Computed values

Task: estimate the DFT-r2SCAN result for Ru₄MgY₅ in P4/mmm.
Answer: N(EF) 0.57 per eV per atom

Q: What does DFT-r2SCAN give for Ga₂LaCa in P4/mmm?
A: The N(EF) is 0.60 per eV per atom.

Q: What does DFT-r2SCAN give for CuRu₂Y₆ in Immm?
A: The N(EF) is 0.82 per eV per atom.